DFT results

When Cu5RuO4 (space group P-1) is calculated with r2SCAN, the magnetisation μ0M is 0.01 T and the magnitude of the spin polarization at the Fermi level is 66 %.
When Y2ZnRuO6 (space group P21/m, #11) is calculated with r2SCAN (remark: the magnetic order is undecided), the magnetisation μ0M is 0.00 T.